First-principles data

compound	space group	functional	result
tetragonal Ba6As3O2	No. 139	r2SCAN+rVV10	Ba–O nearest-neighbor distance 2.49 Å; Ba–As nearest-neighbor distance 3.39 Å
VPt8	I4/mmm	r²SCAN	average Bader volume of V 8.7 Å3; average Bader volume of Pt 15.7 Å3